First-principles data

| crystal | symmetry | theory | formation energy from the elements [eV per atom] |
|---|---|---|---|
| NaBaAgVSe4 | I-4, no. 82 | PBEsol | -0.92 |